Simulation summary

BaPdGe (space group P213), (001) surface, 13.5 Å film by DFT (r2SCAN) → work function Φ 2.98 eV